Simulation summary

bare Cu(111), surface Cu atom (bonded to 9 Cu, and to 2 C of the adsorbate; 0.1 Å above the adsorbate-free surface's top heavy atom; one of 2 alike) beside intact adsorbed C2H2, coverage 1.14 per nm² / RPBE ΔSCF on r2SCAN+rVV10 geometries / Cu 2p3/2 core-level binding energy relative to EF (calibrated against one experimental peak): 932.86 eV / copper 2p3/2 core-electron binding energy shift (ΔCEBE) from the same level in the substrate: 0.05 eV